Simulation summary

Compound, Space group, Functional, Average distance from Mn to its 8 nearest neighbors [Å]
V6Mo3MnCr2, Cmmm, DFT-PBEsol, 2.519